La2CdO4 (C2/m) | DFT (r2SCAN) | effective mass of holes at 7° to the a-axis: 2.3 m_e | hole eff. mass (b direction): 4.3 m_e | hole mass 7° off the ab-plane normal: 5.6 m_e